Calculated properties

crystal	symmetry	case	theory	remark	result
Co3Ir2(110) surface	I4/mmm	3.7-Å-thick slab	r2SCAN	-	density of states within about 0.2 eV of the Fermi level 0.998 states/eV per atom; spin polarisation near the Fermi level -31.44 %; largest spin moment on one atom 2.134 μB
PtCoFe	I4mm	-	HSE06	-	density of states within about 0.2 eV of the Fermi level 0.349 states/eV per atom; spin polarisation near the Fermi level -39.91 %; largest spin moment on one atom 3.368 μB
Ni2GaGe2	Pmmn	(010) surface, 8.2 Å film	LDA	-	density of states within about 0.2 eV of the Fermi level 0.397 states/eV per atom
RuMoGe	P-6m2	-	PBEsol	-	density of states within about 0.2 eV of the Fermi level 0.382 states/eV per atom; mean Fermi velocity 5.191 10⁵ m/s; shear modulus (Hill average) 102.1 GPa; Young's modulus (Hill average) 270.3 GPa; elastic constant C11 448.6 GPa; elastic constant C12 270.7 GPa
AuNb5(100) surface	Cmmm	4.6-Å-thick slab	r2SCAN	-	density of states within about 0.2 eV of the Fermi level 1.111 states/eV per atom
Bi2Sn2Ca	Cmcm	-	LDA	doubtful	density of states within about 0.2 eV of the Fermi level 0.398 states/eV per atom
NiPtGe2(010) surface	P2_1/m	5.4-Å-thick slab	r2SCAN	-	density of states within about 0.2 eV of the Fermi level 0.522 states/eV per atom
Sc5Pd4Zn	P4/mmm	-	HSE06	-	density of states within about 0.2 eV of the Fermi level 0.519 states/eV per atom
Fe2Tb2CSi2	C2/m	-	HISS	-	density of states within about 0.2 eV of the Fermi level 0.247 states/eV per atom; spin polarisation near the Fermi level 8.19 %; largest spin moment on one atom 6.020 μB
IrSrBN(100) surface	P4/nmm	5.6-Å-thick slab	rMS-RPBEl	-	density of states within about 0.2 eV of the Fermi level 0.377 states/eV per atom
CeTeCl	-	thin (001)-oriented layer, ~8 Å thick	PBEsol	-	density of states within about 0.2 eV of the Fermi level 2.599 states/eV per atom; spin polarisation near the Fermi level 99.76 %; largest spin moment on one atom 0.989 μB
W3GeSi5	-	(110) film, about 9 Å thick, with Pt for the outermost Ge	BEEF-vdW	-	density of states within about 0.2 eV of the Fermi level 0.483 states/eV per atom
Ru3V(0001) surface	P6_3/mmc	8.4-Å-thick slab	PBEsol	-	density of states within about 0.2 eV of the Fermi level 0.950 states/eV per atom
Mg5IrPd4	P4/mmm	(110) surface, 9.0 Å film	r2SCAN	doubtful	density of states within about 0.2 eV of the Fermi level 0.412 states/eV per atom
Pd2Nb(110) surface	I4/mmm	4.7-Å-thick slab	optB88-vdW	-	density of states within about 0.2 eV of the Fermi level 0.967 states/eV per atom
W3Zr3N4	C2	-	PBEsol	-	density of states within about 0.2 eV of the Fermi level 0.461 states/eV per atom; shear modulus (Hill average) 129.1 GPa; Young's modulus (Hill average) 335.7 GPa; Poisson's ratio (Hill average) 0.301; longitudinal speed of sound in a polycrystal 6.214 km/s; transverse speed of sound in a polycrystal 3.318 km/s
Hf4C2AsSe(11-20) surface	P-6m2	8.5-Å-thick slab	rVV10	-	density of states within about 0.2 eV of the Fermi level 0.487 states/eV per atom
MgY2Sc	P4/mmm	-	optPBE-vdW	-	density of states within about 0.2 eV of the Fermi level 1.582 states/eV per atom; mean Fermi velocity 1.849 10⁵ m/s; shear modulus (Hill average) 17.93 GPa; Young's modulus (Hill average) 47.11 GPa; elastic constant C11 67.14 GPa; elastic constant C12 22.43 GPa
AgAu2PdCa4(11-20) surface	R-3m	7.6-Å-thick slab	r2SCAN	doubtful	density of states within about 0.2 eV of the Fermi level 0.493 states/eV per atom
CsCl-type HgCa(110) surface	-	10.5-Å-thick slab	rev-vdW-DF2	-	density of states within about 0.2 eV of the Fermi level 0.716 states/eV per atom
AgScY2	P4/mmm	-	PBEsol	-	density of states within about 0.2 eV of the Fermi level 1.456 states/eV per atom; mean Fermi velocity 2.321 10⁵ m/s; shear modulus (Hill average) 23.26 GPa; Young's modulus (Hill average) 61.37 GPa; elastic constant C11 94.45 GPa; elastic constant C12 28.29 GPa
Nb9Ta(101) surface	P4/mmm	6.4-Å-thick slab	PBEsol	-	density of states within about 0.2 eV of the Fermi level 1.295 states/eV per atom
VYGe	P4/nmm	-	r2SCAN	doubtful	density of states within about 0.2 eV of the Fermi level 0.450 states/eV per atom
CuPd2Hf	Pmmn	-	PBEsol	-	density of states within about 0.2 eV of the Fermi level 0.401 states/eV per atom; shear modulus (Hill average) 65.26 GPa; Young's modulus (Hill average) 175.2 GPa; Poisson's ratio (Hill average) 0.342; longitudinal speed of sound in a polycrystal 4.650 km/s; transverse speed of sound in a polycrystal 2.278 km/s